First-principles data

crystal & symmetry & functional & formation energy [eV atom⁻¹] \\
\hline
CsKSeS & P3m1, No. 156 & PBEsol & -1.0 \\